Computed values

Au1 Bi2 Cd7 Pd8 (space group #5)
functional: DFT-PBEsol
mean bond length at the Au site for 12-fold coordination: 2.928 angstrom
mean bond length at the Cd site for 12-fold coordination: 2.935 angstrom

Au1 Cu1 Pd6 V1 (space group #8)
functional: DFT-PBEsol
mean bond length at the Au site for 12-fold coordination: 2.747 angstrom
mean bond length at the Cu site for 12-fold coordination: 2.687 angstrom

Au1 Cu2 Ta3 Zn6 (space group #65)
functional: DFT (r2SCAN)
mean bond length at the Au site for 12-fold coordination: 2.711 angstrom